Simulation summary

| Crystal | System | Method | Remark | Result |
|---|---|---|---|---|
| gas-phase adduct of Rh(OH)Cl2 with H2O preceding protonolysis to Rh(OH)2Cl and HCl | in the singlet electronic state | ωB97X-D3(BJ) | - | H-Cl distance (bond that the reaction forms) 2.60 Å; H-Cl Mayer bond order (bond that the reaction forms) 0.04 |
| a (100) superlattice of anatase TiO2 and GeO2 | 2 and 1 cation planes in turn, stress-free, space group Imma, the ideal anatase cell's axes | PBEsol on r2SCAN+rVV10 geometries | not checked against measurements | mean Born effective charge of Ti along a 5.72 e; mean Born effective charge of Ti along b 6.30 e; mean Born effective charge of Ti along c 5.32 e; mean Born effective charge of Ge along a 5.19 e; mean Born effective charge of Ge along b 4.32 e; mean Born effective charge of Ge along c 4.30 e |
| reaction Mo(CH3NCH2)* → Mo* + CH3NCH2* on Mo/Si-terminated tetragonal MoSi2(110) | - | rev-vdW-DF2 | this method puts whole depositions too far uphill | reaction energy (each species adsorbed separately) -0.02 eV |
| gold (100) surface, bare before adsorption, with 5.9 × 10¹⁴ Cl atoms/cm² adsorbed | removal of one surface atom as AuCl(g), periodic surface cell, 1.34 nm² in area | RPBE//r2SCAN+rVV10 | not checked against measurements; an upper bound | removal energy (at the easiest site found, with any ligands taken from the surface) 1.58 eV |
| an O vacancy near the interface of HfSiO4 on Si(001) | 4.4 Å into the amorphous HfSiO4 from interface 2, the lower (001) face of Si against HfSiO4, at a site bonded to 1 Hf + 2 Si | HSE06 | one site in one model | net spin moment (charge state 0) 0.00 μB; shortest distance across the vacancy, Si-Hf (charge state 0) 2.79 Å |
| F-terminated bixbyite Y2O3(111) (3.1 F nm⁻²) | reaction Y(NMe2)2* + F* + HNMe2(g) → Y(NMe2)3* + HF(g) at a top Y atom (originally bonded to 3 O and 3 F), periodic surface cell, 1.94 nm² in area | HSE06-D3(BJ)//r2SCAN+rVV10 | not checked against measurements; a state may be metastable | reaction energy of the ligand's uptake 2.26 eV |
| α-cristobalite SiO2(101) with 4.9 single silanols per nm² | Cl atom (in Cl2Si; bonded to Si; accepting an H bond from O; one of 2 alike) of the adsorbed product of the step O-H* + O-SiCl3* → (O)2SiCl2* + HCl (earlier: SiCl4 binds at O-H and loses Cl as HCl), coverage 0.61 per nm² | PBEsol ΔSCF on r2SCAN+rVV10 geometries | not checked against measurements; the product may have lower forms | core-level Cl 2p3/2 binding-energy shift (relative to Cl bonded to Si in gaseous SiCl4) -0.27 eV |
| InN (P63mc) with S on 1.39% of the N sites (4.5×10²⁰ cm⁻³) | periodic array of neutral dopants, at the undoped r2SCAN lattice | r²SCAN | not checked against measurements | change from spin-orbit coupling in the Fermi level's depth in the band (undoped host with as many electrons in rigid bands) -0.003 eV |